{"formula": "γ′-gallium selenide", "case": "gap: HSE06, wavelength: 589, thickness: 500", "xc": "an independent-particle absorption spectrum (r2SCAN, shifted to HSE06's gap)", "calculated height of the onset of absorption above the band gap [eV]": 0.21, "spread of the onset of absorption between polarisations [eV]": 1.33, "absorption coefficient at 589 nm [per μm]": 1.69, "limiting solar efficiency of a film 500 nm thick [%]": 24.6, "refractive index at 589 nm": 2.94, "birefringence at 589 nm": 0.033, "observed": "GaSe (phase not stated): refractive index 2.6 (mid-infrared), size of the birefringence 0.35 (single crystal, approximate)"}
{"formula": "Hg2In4S7Se", "sg": "R3m", "case": "gap: HSE06, wavelength: 589, thickness: 500", "xc": "an independent-particle absorption spectrum (r2SCAN, shifted to HSE06's gap)", "calculated height of the onset of absorption above the band gap [eV]": 0.26, "spread of the onset of absorption between polarisations [eV]": 0.08, "absorption coefficient at 589 nm [per μm]": 5.41, "limiting solar efficiency of a film 500 nm thick [%]": 25.6, "refractive index at 589 nm": 3.01, "birefringence at 589 nm": 0.044}
{"formula": "Br2FNbO", "sg": "Imm2", "case": "gap: HSE06, wavelength: 589, thickness: 500", "xc": "an independent-particle absorption spectrum (r2SCAN, shifted to HSE06's gap)", "calculated height of the onset of absorption above the band gap [eV]": 0.37, "spread of the onset of absorption between polarisations [eV]": 0.30, "absorption coefficient at 589 nm [per μm]": 0.00, "limiting solar efficiency of a film 500 nm thick [%]": 7.5}
{"formula": "BiCd2HoO6", "sg": "R3", "case": "gap: HSE06, wavelength: 589, thickness: 500", "xc": "an independent-particle absorption spectrum (PBE, shifted to HSE06's gap)", "remark": "4f levels left out", "calculated height of the onset of absorption above the band gap [eV]": 0.55, "spread of the onset of absorption between polarisations [eV]": 0.10, "absorption coefficient at 589 nm [per μm]": 0.00, "limiting solar efficiency of a film 500 nm thick [%]": 3.8, "refractive index at 589 nm": 2.25, "birefringence at 589 nm": 0.050}